DFT results

## Mg2Si3 (space group Pnnm)
PBEsol+D3(BJ) results
remark: doubtful
density of states within about 0.2 eV of the Fermi energy: 0.444 states/eV per atom

## Hf6CSb (space group R-3)
r2SCAN results
density of states within about 0.2 eV of the Fermi energy: 0.421 states/eV per atom

## In2RuAlO6 (space group R-3)
PBEsol results
magnetic moment per atom: 0.10 Bohr magnetons per atom

## rhombohedral Mg5PbSSe5 (space group R3)
HSE06 results
calculated energy band gap: 2.30 eV